Cd2PbSSe2 [P-3m1] | DFT (PBE) | lowest optical phonon frequency at Γ (imaginary shown as negative) 25.27 cm⁻¹